First-principles data

compound & case & theory & remark & ¹⁷O quadrupolar coupling constant C_Q [MHz] \\
\hline
amorphous InGaZnO4 with a low mass density of 4.75 g cm⁻³ & O atom (bonded to 1 Ga and 3 Zn at 1.85 to 2.18 Å), melt-quench model no. 3, without defects & r2SCAN with semicore states & such values missed their lab check; a learned potential made the glass & -3.19 \\